crystal & space group & system & theory & remark & result \\
\hline
zirconium iron phosphide (ZrFeP) & Pnma & - & DFT-r2SCAN & - & Néel temperature T_N 567 K; θ_CW 377 K \\
La2NBr2F & Ibam & O on F's site, in the growth that favours it most & r2SCAN with HSE06 band edges & further charges may be stable & formation energy for E_F in the middle of the band gap 0.60 eV \\
bilayer with PbI₂ on top of PtO₂ & - & - & r2SCAN+rVV10 & - & interface dipole energy -0.131 eV \\
RhPt₂Cu intermetallic & P4/mmm & - & r2SCAN + spin-orbit coupling & - & rhodium orbital moment m_orb for S ∥ c 0.056 μ_B; platinum orbital moment m_orb for S ∥ c 0.080 μ_B; copper orbital moment m_orb for S ∥ c -0.013 μ_B; orbital magnetic moment of rhodium with spins along [110] 0.025 μ_B; orbital magnetic moment of platinum with spins along [110] 0.101 μ_B; orbital magnetic moment of copper with spins along [110] -0.016 μ_B \\
ordered Hf₀.₇₅Zr₀.₂₅O₂ & I4̄2m & Al-for-Hf substitution, 2a site (0, 0, 0), most favorable growth conditions for the defect & r2SCAN with HSE06 band edges & - & E_form at the VBM (q = +1) 0.47 eV \\
manganese mononitride & P6₃/mmc & - & DFT-r2SCAN & - & plasma energy ħω_p 4.50 eV; Fermi velocity v_F (rms) 5.72 ×10⁵ m/s; ρλ 14.2 ×10⁻¹⁶ Ω m²; minimum unscreened plasma frequency 3.36 eV; largest principal plasma frequency 6.18 eV; ρλ product along the best axis 8.75 ×10⁻¹⁶ Ω m² \\
inverse perovskite Yb₃PbO & - & free carriers (electrons) & HSE06 + spin-orbit coupling & - & Seebeck coefficient (1e+18 cm⁻³ doping, 900 K) -32 uV/K; Seebeck coefficient (1e+19 cm⁻³ doping, 900 K) -50 uV/K; Seebeck coefficient (1e+20 cm⁻³ doping, 900 K) -124 uV/K; Seebeck coefficient (1e+21 cm⁻³ doping, 900 K) -41 uV/K \\
strontium vanadium fluoride (SrVF₄) & C2/c & - & r2SCAN + spin-orbit coupling & - & magnetocrystalline anisotropy constant 0.0053 MJ/m³; magnetic anisotropy energy (MAE) 0.0029 meV per magnetic atom \\
Ag₂AuAl intermetallic & C2/m & - & DFT-r2SCAN & - & electric field gradient V_zz at Au -8.46 ×10²¹ V/m²; asymmetry parameter η of the Au EFG tensor 0.06; unsigned quadrupole coupling constant (QCC) of Au 112 MHz; maximum gold nuclear quadrupole resonance (NQR) frequency 56.0 MHz \\
barium gold germanide (BaAuGe₂) & Cmcm & - & DFT-r2SCAN & - & unsigned quadrupole coupling constant (QCC) of Au 110 MHz; maximum gold nuclear quadrupole resonance (NQR) frequency 55.1 MHz \\
LiSr2OsN4 & P21/m & - & DFT-r2SCAN & - & asymmetry parameter η of the Li EFG tensor 0.12; electric field gradient V_zz at Os -16.0 ×10²¹ V/m²; asymmetry parameter η of the Os EFG tensor 0.36 \\
lanthanum vanadium nickel phosphide (LaVNiP₂) & I4̄m2 & - & r2SCAN + spin-orbit coupling & - & lanthanum orbital moment m_orb for S ∥ c -0.026 μ_B; La orbital magnetic moment (spin quantization axis along a) -0.014 μ_B \\
Zr₄Rh₅Ir intermetallic & C2/m & - & DFT-r2SCAN & - & electric field gradient V_zz at Ir 23.7 ×10²¹ V/m²; asymmetry parameter η of the Ir EFG tensor 0.99; unsigned quadrupole coupling constant (QCC) of Ir 467 MHz; maximum iridium nuclear quadrupole resonance (NQR) frequency 269 MHz \\
Ag2GeO3 & P212121 & - & r2SCAN + spin-orbit coupling & The undoped crystal's own electrons and holes change the coefficient by 10 μV/K or more up to 10¹⁹ per cm³ at 600 K and up to 10²⁰ at 900 K, and the second set's often at heavier doping and lower temperature too. Those values, of which some even have their sign reversed, hang on the gap, and on giving electrons and holes the same relaxation time. r2SCAN usually makes a gap too narrow. HSE06 gives these bands a gap of 1.29 eV & S_b (undoped, 300 K) -149 uV/K \\
hexagonal lanthanum oxysulfide & P3̄m1 & based on the r2SCAN crystal structure & G0W0@r2SCAN & - & computed minimum direct energy gap 4.92 eV \\
pseudowollastonite-type barium germanate & - & Sb-for-Ge substitution, Wyckoff site 8f, x = 0.12, y = 0.46, z = 0.25, optimal growth conditions for forming this defect & r2SCAN with HSE06 band edges & - & E_form at the VBM (q = +1) -1.55 eV; E_form at the VBM (q = 0) 1.50 eV; E_form at the VBM (q = -1) 4.91 eV \\
BaIrAgIn₂ intermetallic & P4/mmm & 193Ir Mössbauer spectrum & DFT-r2SCAN & - & QS(Ir) -0.48 mm/s; electric field gradient V_zz at Ir -3.10 ×10²¹ V/m²; asymmetry parameter η of the Ir EFG tensor 0.00 \\
Ti4RhIr & P4/mmm & - & DFT-r2SCAN & - & mean Bader atomic volume of titanium 11.5 Å^3 \\
copper zinc gold fluoride (CuZnAuF₆) & C2/c & 197Au Mössbauer spectrum & DFT-r2SCAN & - & QS(Au) -2.35 mm/s; electric field gradient V_zz at Au -21.6 ×10²¹ V/m²; asymmetry parameter η of the Au EFG tensor 0.40 \\
CoNiPd6 & P4/mmm & - & DFT-r2SCAN & - & unsigned quadrupole coupling constant (QCC) of Ni 10.3 MHz; maximum nickel nuclear quadrupole resonance (NQR) frequency 5.17 MHz \\
Re(0001)/TiO₂(110) (rutile type) & - & - & r2SCAN+rVV10 & this method failed a lab check: a work of adhesion's change between two substrates & reversible work per unit area to separate the interface into two free surfaces 1.16 J/m^2; interfacial work of adhesion (bounded above by 2γ of the metal) 1.16 J/m^2; contact angle 130 ° \\
iridium(III) iodide & R3̄ & 193Ir Mössbauer spectrum & r2SCAN+rVV10 & - & QS(Ir) 0.60 mm/s; electric field gradient V_zz at Ir 3.90 ×10²¹ V/m²; asymmetry parameter η of the Ir EFG tensor 0.00 \\
InNbO4 & P2/c & W on Nb's site & r2SCAN with HSE06 band edges & - & (+/0) CTL above the VBM 3.86 eV; (+/0) CTL below the CBM 0.95 eV \\
black P & Cmce & interstitial Cu, in the growth that favours it most & r2SCAN+rVV10 with HSE06 band edges & further charges may be stable & formation energy for E_F in the middle of the band gap 1.29 eV \\